Simulation summary

r²SCAN molecular dynamics predicts that the recoil ejection of Hf from the surface of hydroxylated monoclinic HfO2(001), with 7.6 bridging OH per nm², then modified (OH replaced by F: 0.9 per nm²) (kick along the outward normal to Hf, 5 Hf-O and 1 Hf-F bonds to the surface, 1.75 Å below the highest atom, 1.06 nm² cell at 0 K) (remark: not checked against measurements; may be off, as the trajectory didn't conserve energy well; it passes close to another atom) has an E_th (Hf ejected as HfFO(OH)) of 17.0 eV.